Simulation summary

Al₂MgO₄ in #63, antimony-on-magnesium substitution, on 1 of 10 sublattice sites
functional: MS1
calculated maximum gap around the Fermi energy: 3.079 eV
calculated ε(lowest unoccupied) − ε(highest occupied): 0.876 eV

CaLa2O2 in I4/mmm
functional: MACE-MPA-0 (machine-learned potential)
remark: doubtful: it relaxed to a cell whose proportions differ from the given one's by over 8%
K_0: 37 GPa

PdAl6Ge2 in P31m, neutral Ge vacancy, 27-atom cell, from the pure elements
functional: MACE-MPA-0 (machine-learned potential)
energy of formation: 0.69 eV

Al₃FeRh₂ in #123
functional: WC
density of states within about 0.4 eV of the Fermi energy: 0.553 states/eV per atom

2H-NbSe₂, nitrogen-on-selenium substitution, on 1 of 16 sublattice sites
functional: MS0
remark: doubtful: it includes the strain energy of another functional's geometry
substitution energy E_sub: 0.82 eV

Mg4IrPtSn2 in P-6m2, Ni substituting for Ir, 1 in 4
functional: HSE06
density of states within about 0.4 eV of the Fermi energy: 0.185 states/eV per atom

Ag₃As₂FrRb₂ in #166, neutral rubidium vacancy, 32-atom supercell, referenced to the pure elements
functional: HSE06
remark: doubtful: it includes the strain energy of another functional's geometry
energy of formation: 2.14 eV

Sr2Pt3AgAl4 in P-4m2
functional: r²SCAN
density of states within about 0.4 eV of the Fermi energy: 0.506 states/eV per atom

InPd4Sb3 in Imm2, (010) surface, 16.8 Å film
functional: PBEsol
work function: 4.78 eV

Br₅K₂Ni in #107, selenium-on-bromine substitution (5-fold site), on 1 of 20 sublattice sites
functional: r²SCAN
total spin moment per cell: 3 μ_B
largest on-site spin moment: 0.966 μ_B

Al₂CuNiPt₂Ti₂ in #115
functional: r2SCAN+rVV10
density of states within about 0.4 eV of the Fermi energy: 0.568 states/eV per atom

Ba₂PSb₂Sc₂ in #139, (100)-oriented surface, 7.4 Å thick film
functional: PBEsol
density of states within about 0.2 eV of the Fermi energy: 0.809 states/eV per atom

Au₂CoCu₂N₂Ni₃ in #69
functional: PBEsol
volume per atom: 11.0 A^3/atom

Ga₂SSi in #122, germanium-on-gallium substitution, on 1 of 20 sublattice sites
functional: HSE06
remark: doubtful: it includes the strain energy of another functional's geometry
substitution energy E_sub: 1.53 eV

FPRhSr in #129, antimony-on-phosphorus substitution, on 1 of 8 sublattice sites
functional: HSE06
remark: doubtful: it includes the strain energy of another functional's geometry
substitution energy E_sub: 0.72 eV

Mo₃NbTi₂ in #5, iron-on-molybdenum substitution (next to 6 Mo, 4 Nb and 4 Ti), on 1 of 12 sublattice sites
functional: LDA
density of states within about 0.4 eV of the Fermi energy: 0.949 states/eV per atom